Simulation summary

1. Ge4SeSnTe4 in P4mm, tetragonal: MACE-MPA-0 (machine-learned potential) (remark: doubtful: it includes the strain energy of another functional's geometry) formation enthalpy 0.04 eV/atom
2. GeSi3Sn2 in Imm2, orthorhombic, +3% axial strain in the [010] direction: DFT-PBEsol longest Si bond length in the first coordination shell 2.588 Å, average transverse strain -0.892 %
3. Cd2MgS4Zn in P3m1, trigonal, -2.4% axial strain in the [11-20] direction: DFT-PBEsol ΔE vs. the undeformed cell 2.519 meV per atom, axial stress under uniaxial loading (tensile positive) -1.399 GPa
4. IrPt in Pm-3m, cubic: MACE-MPA-0 (machine-learned potential) atomic volume 15.6 Å³ per atom
5. GeO6Si2 in C222, orthorhombic, under biaxial strain of +1.5% in the (001) plane: HSE06@PBE calculated smallest valence-to-conduction band gap at the same k-point 6.442 eV
6. ZnPbS2 in P4/nmm, at 2 GPa: DFT (LDA) electronic density of states near the Fermi level (within about 0.2 eV) 0.222 states/eV per atom
7. tungsten trioxide in Cmcm, orthorhombic, -2% axial strain in the [100] direction: DFT-PBE electron effective mass 0.37 m0 [observed: unstrained WO3 (P21/c): electron mass = 0.9 m_e (298 K, approximate value)]
8. HfS2, sheet: DFT (r2SCAN) electron affinity 5.05 eV
9. hexagonal GST124, shear strain of +5.4% between the [11-20] and [1-100] directions: DFT-PBE mean NN distance 2.965 Å, shortest Ge–X distance (X in the first shell) 2.947 Å, longest Ge bond length in the first coordination shell 3.009 Å
10. Cd2OS in P3m1, trigonal: rev-vdW-DF2 atomic volume 21.1 Å³ per atom
11. BrI2PbRb in Pmmm, orthorhombic, 4 GPa: PET-MAD-S 1.6 (machine-learned potential) atomic volume 37.7 Å³ per atom
12. Ge3Si2Sn in I-4m2, tetragonal: DFT (r2SCAN) hole eff. mass (directional harmonic avg.) 0.108 m0, Hill-averaged shear modulus GH 51.90 GPa, isotropic Young's modulus in the Voigt–Reuss–Hill (VRH) scheme 125.8 GPa, single-crystal elastic constant C11 149.8 GPa, single-crystal elastic constant C12 20.78 GPa